First-principles data

DFT (r2SCAN) predicts that Lu6C2O2N (C2/m) has a net magnetic moment of 0.00 μB/atom.